Computed values

## monoclinic Nb6C5 (space group C2/m), Sb in dilute solid solution
DFT-r2SCAN results
heat of solution of Sb on Nb's site: 4.97 eV
heat of solution of Sb on Nb's site at saturation: 4.97 eV
change of volume by one atom of Sb on Nb's site: 4.9 Å³